First-principles data

At the HSE06 + spin-orbit coupling level, the AlGaN (Al fraction 0.4375)/GaN interface grown on Al$_{0.4375}$Ga$_{0.5625}$N(0001) shows a conduction band offset E$_{c}$(GaN) − E$_{c}$(Al$_{0.4375}$Ga$_{0.5625}$N) of -0.500 eV, a computed energy gap of Al$_{0.4375}$Ga$_{0.5625}$N of 4.179 eV and a computed energy gap of GaN of 3.282 eV.
According to HSE06 + spin-orbit coupling, the AlGaSb (Al fraction 0.9375)/In$_{0.875}$Al$_{0.125}$As$_{0.625}$Sb$_{0.375}$ interface grown on In$_{0.1875}$Ga$_{0.8125}$Sb(110) has a conduction band offset E$_{c}$(In$_{0.875}$Al$_{0.125}$As$_{0.625}$Sb$_{0.375}$) − E$_{c}$(Al$_{0.9375}$Ga$_{0.0625}$Sb) of -1.162 eV, a valence band offset E$_{v}$(Al$_{0.9375}$Ga$_{0.0625}$Sb) − E$_{v}$(In$_{0.875}$Al$_{0.125}$As$_{0.625}$Sb$_{0.375}$) of -0.066 eV, a computed energy gap of Al$_{0.9375}$Ga$_{0.0625}$Sb of 1.487 eV and a computed energy gap of In$_{0.875}$Al$_{0.125}$As$_{0.625}$Sb$_{0.375}$ of 0.259 eV.
At the HSE06 + spin-orbit coupling level, the InAsP (P fraction 0.5625)/InGaAs (In fraction 0.6875) interface grown on InP(001) shows a conduction band offset E$_{c}$(In$_{0.6875}$Ga$_{0.3125}$As) − E$_{c}$(InAs$_{0.4375}$P$_{0.5625}$) of -0.207 eV, a valence band offset E$_{v}$(InAs$_{0.4375}$P$_{0.5625}$) − E$_{v}$(In$_{0.6875}$Ga$_{0.3125}$As) of -0.212 eV, a computed energy gap of InAs$_{0.4375}$P$_{0.5625}$ of 0.896 eV and a computed energy gap of In$_{0.6875}$Ga$_{0.3125}$As of 0.477 eV.
According to HSE06 + spin-orbit coupling, the Al$_{0.25}$Ga$_{0.75}$As$_{0.875}$P$_{0.125}$/AlAs interface grown on GaAs(001) has a conduction band offset E$_{c}$(AlAs) − E$_{c}$(Al$_{0.25}$Ga$_{0.75}$As$_{0.875}$P$_{0.125}$) of -0.143 eV, a valence band offset E$_{v}$(Al$_{0.25}$Ga$_{0.75}$As$_{0.875}$P$_{0.125}$) − E$_{v}$(AlAs) of 0.398 eV, a computed energy gap of Al$_{0.25}$Ga$_{0.75}$As$_{0.875}$P$_{0.125}$ of 1.717 eV and a computed energy gap of AlAs of 1.971 eV.